Simulation summary

r2SCAN run on Mg2GeO4 (Fd-3m), neutral Ge vacancy, 28-atom cell (remark: doubtful: the cell, or its vacuum, may be too small for this result) finished: mean outward shift of the defect site's first shell of neighbours = 0.303 Å, largest shift of a host atom = 0.314 Å
r2SCAN run on tetragonal TaWMo (I4mm), neutral Ta monovacancy (V_{Ta}), 27 atoms/cell finished: mean outward shift of the defect site's first shell of neighbours = -0.016 Å, largest shift of a host atom = 0.037 Å
PBEsol run on tetragonal barium orthotitanate (I4/mmm), neutral O monovacancy (V_{O}) (next to 2 Ti), 35 atoms/cell finished: mean outward shift of the defect site's first shell of neighbours = 0.142 Å, largest shift of a host atom = 0.142 Å
PBE run on orthorhombic Li2TaNbO6 (Amm2), neutral O monovacancy (V_{O}) (next to 2 Li and 1 Ta), 30 atoms/cell finished: mean outward shift of the defect site's first shell of neighbours = 0.546 Å, largest shift of a host atom = 0.743 Å
PBE run on monoclinic WNbSi4 (C2/m), neutral W on the Si site (W_{Si}) (next to 2 Nb, 5 Si and 3 W), 36 atoms/cell finished: mean outward shift of the defect site's first shell of neighbours = 0.031 Å, largest shift of a host atom = 0.115 Å
PBEsol run on Ti3CN2 (P-3m1), neutral Ti vacancy (next to 6 N), 24-atom cell finished: mean outward shift of the defect site's first shell of neighbours = 0.073 Å, largest shift of a host atom = 0.073 Å
PBEsol run on hexagonal rhodium (P63/mmc), neutral single vacancy (V_{Rh}) (site 2 of 2), 36 atoms/cell finished: mean outward shift of the defect site's first shell of neighbours = -0.031 Å, largest shift of a host atom = 0.046 Å
PBE run on trigonal InGaPAs (P3m1), neutral Ga on the As site (Ga_{As}), 36 atoms/cell finished: mean outward shift of the defect site's first shell of neighbours = -0.003 Å, largest shift of a host atom = 0.059 Å
PBE run on cubic ditantalum silicide (Fm-3m), neutral Ta monovacancy (V_{Ta}), 24 atoms/cell finished: mean outward shift of the defect site's first shell of neighbours = -0.042 Å, largest shift of a host atom = 0.042 Å
PBE run on trigonal InGa2N3 (P3m1), neutral In monovacancy (V_{In}) (site 1 of 2), 36 atoms/cell finished: mean outward shift of the defect site's first shell of neighbours = 0.071 Å, largest shift of a host atom = 0.088 Å
PBE run on CuAu-type In0.5Ga0.5As, neutral As monovacancy (V_{As}), biaxially strained by +1.5% in the (001) plane, cell of 32 atoms finished: mean outward shift of the defect site's first shell of neighbours = -0.079 Å, largest shift of a host atom = 0.564 Å
PBEsol run on trigonal ordered Si0.5Ge0.5 (P3m1), neutral Si monovacancy (V_{Si}) (next to 4 Si), 32 atoms/cell finished: mean outward shift of the defect site's first shell of neighbours = -0.159 Å, largest shift of a host atom = 0.527 Å
PBE run on rock-salt HfN (Fm-3m), neutral N vacancy, 32-atom cell finished: mean outward shift of the defect site's first shell of neighbours = -0.011 Å, largest shift of a host atom = 0.029 Å
PBE run on monoclinic MgHg2Zn3S6 (Cm), neutral S monovacancy (V_{S}) (site 5 of 6), 24 atoms/cell finished: mean outward shift of the defect site's first shell of neighbours = -0.130 Å, largest shift of a host atom = 0.724 Å
PBEsol run on rhombohedral Ru2CoNiAl4 (R-3m), neutral Ni monovacancy (V_{Ni}), 32 atoms/cell finished: mean outward shift of the defect site's first shell of neighbours = -0.039 Å, largest shift of a host atom = 0.041 Å
PBEsol run on tetragonal ordered Hf0.5Zr0.5O2 (P-4m2), neutral Hf monovacancy (V_{Hf}), 24 atoms/cell finished: mean outward shift of the defect site's first shell of neighbours = 0.063 Å, largest shift of a host atom = 0.262 Å
rev-vdW-DF2 run on hexagonal MoSeTe (P-6m2), neutral Mo monovacancy (V_{Mo}) (next to 6 Se), 24 atoms/cell finished: mean outward shift of the defect site's first shell of neighbours = 0.017 Å, largest shift of a host atom = 0.045 Å
PBEsol run on triclinic SnGeSi4 (P-1), neutral Si on the Ge site (Si_{Ge}), 36 atoms/cell finished: mean outward shift of the defect site's first shell of neighbours = -0.034 Å, largest shift of a host atom = 0.037 Å
r2SCAN run on InNa3O2 (Pmmm), neutral In vacancy, 24-atom cell finished: mean outward shift of the defect site's first shell of neighbours = 0.197 Å, largest shift of a host atom = 0.444 Å
r2SCAN run on Th2Zn17-type Th2Co17, neutral Th monovacancy (V_{Th}), 38 atoms/cell finished: mean outward shift of the defect site's first shell of neighbours = -0.043 Å, largest shift of a host atom = 0.083 Å
PBE run on orthorhombic ordered Ge0.25Si0.75O2 (Immm), neutral Ge on the Si site (Ge_{Si}) (site 2 of 2), 36 atoms/cell finished: mean outward shift of the defect site's first shell of neighbours = 0.070 Å, largest shift of a host atom = 0.090 Å
PBE run on orthorhombic W2TiVO8 (Immm), neutral Ti on the W site (Ti_{W}), 36 atoms/cell (remark: not the ground state) finished: mean outward shift of the defect site's first shell of neighbours = 0.009 Å, largest shift of a host atom = 0.137 Å
PBEsol run on trigonal ordered Ge0.75Si0.25 (P3m1), neutral Si on the Ge site (Si_{Ge}) (site 3 of 6), 32 atoms/cell finished: mean outward shift of the defect site's first shell of neighbours = -0.034 Å, largest shift of a host atom = 0.042 Å
PBEsol run on cubic VNiSi (F-43m), neutral Si monovacancy (v_{Si}), 24 atoms/cell finished: mean outward shift of the defect site's first shell of neighbours = 0.053 Å, largest shift of a host atom = 0.077 Å